Crystal & Space group & System & Method & Ionization potential [eV] \\
\hline
ZnSiN2 & P3m1 & (11-20) surface, 9.1 Å film & DFT (LDA) & 5.27 \\